tetragonal Ga<sub>2</sub>PSb (space group No. 115), biaxial ε<sub>∥</sub> = +0.5%, (001) plane / PBE0 / calculated band gap: 1.6 eV